DFT results

r2SCAN run on Sr4IrIn (#15) finished: principal EFG component V_zz at the In site = -6.86 ×10²¹ V/m², EFG asymmetry parameter η at the In site = 0.76, magnitude of the In quadrupole coupling constant = 128 MHz, highest ν_NQR(In) = 20.3 MHz
HSE06 run on scheelite calcium chromate finished: computed electronic band gap = 3.58 eV